Simulation summary

Q: What does DD-PBE0 on HSE06 geometries give for a boron–magnesium defect pair (B_{Si}–Mg_{Si}) in α-quartz O2Si (charge 0, spin 1/2, about C1 symmetry)?
A: The net spin on all the B atoms is 0.00 electrons, the net spin on all the Mg atoms is 0.00 electrons, the net spin on all the O atoms is 1.00 electrons and the net spin on all the Si atoms is 0.00 electrons.